First-principles data

formula	space group	method	net magnetic moment μ [μ_B/atom]
Ba1 Pt1 Te2	Cmcm	r²SCAN+rVV10	0.00